{"compound": "Si", "system": "Siᵢ defect, charge -1, spin 1/2, about C2v symmetry, nucleus: Si with 4 Si at 2.29 to 2.46 Å, part of the defect and with the most spin, mean of 2 alike", "method": "r2SCAN on HSE06 geometries", "remark": "probably depends on the cell's size; sensitive to the k-mesh; the isotropic part lacks core polarization", "isotropic ²⁹Si hyperfine coupling a [MHz]": -26.4, "axial ²⁹Si hyperfine coupling b (A∥ = a + 2b) [MHz]": -16.8}
{"compound": "beta-Si₃N₄", "system": "Hᵢ defect, charge 0, spin 1/2, about C3h symmetry, nucleus: Si with 4 N at 1.73 to 1.74 Å, 3.96 Å from the atom with the most spin, mean of 6 alike", "method": "DD-PBE0 on HSE06 geometries", "remark": "this charge is never the stable one; the isotropic part lacks core polarization", "isotropic ²⁹Si hyperfine coupling a [MHz]": 0.44, "axial ²⁹Si hyperfine coupling b (A∥ = a + 2b) [MHz]": -0.21}
{"compound": "3C-SiC", "system": "V_C-Hᵢ associate, 3C polytype, charge 0, spin 1/2, about C2v symmetry, nucleus: Si with 4 C at 1.89 Å, 3.01 Å from the atom with the most spin, mean of 2 alike", "method": "DD-PBE0 on HSE06 geometries", "remark": "the isotropic part lacks core polarization", "isotropic ²⁹Si hyperfine coupling a [MHz]": -21.4, "axial ²⁹Si hyperfine coupling b (A∥ = a + 2b) [MHz]": -2.16}
{"compound": "quartz (SiO₂)", "space_group": "P3₂21", "system": "P_Si-Fᵢ associate, charge +1, spin 1/2, about C1 symmetry, nucleus: Si with 4 O at 1.62 to 1.88 Å and 1 F at 1.64 Å, 1.88 Å from the atom with the most spin", "method": "r2SCAN on HSE06 geometries", "remark": "HSE06, which gave the structure, may spread the hole too far; the isotropic part lacks core polarization", "isotropic ²⁹Si hyperfine coupling a [MHz]": 15.9, "axial ²⁹Si hyperfine coupling b (A∥ = a + 2b) [MHz]": -0.37}